compound & symmetry & system & method & remark & energy of formation [eV] \\
\hline
NbCo3 & P3m1 & neutral Co vacancy (site 5 of 5), 36-atom cell, Co-rich & r²SCAN & not the ground state; doubtful & 2.1 \\
ordered LaNi2In0.5Ga1.5 & P-4m2 & neutral antisite Ni on the Ga sublattice (4-fold site), 30-atom supercell, referenced to the pure elements & GGA-PBEsol & - & 1.2 \\
Co2FeMn & I-4m2 & neutral antisite Fe on the Mn sublattice, 32-atom supercell, referenced to the pure elements & GGA-PBEsol & doubtful & 0.3 \\
W4Ta3 & I4/mmm & neutral missing Ta atom (8-fold site), supercell of 35 atoms, under tantalum-rich conditions & r²SCAN & - & 5.2 \\